crystal, case, functional, remark, "core-level Mo 3d5/2 binding energy (from the Fermi level, calibrated to one measured line) [eV]", core-level Mo 3d5/2 binding-energy shift (relative to the substrate's own line) [eV]
Mo(110) surface with a 1/2 ML (2×1) oxygen overlayer in threefold sites, "surface Mo atom (bonded to 2 O and 10 Mo, and to O of the adsorbate; 1.1 Å below the adsorbate-free surface's top heavy atom) beside intact adsorbed Hf(OMe)4, adsorbed at a surface density of 0.89 × 10¹⁴ per cm²", PBEsol ΔSCF on r2SCAN+rVV10 geometries, "its lab check passed, but had no case like this", 228.28, 0.38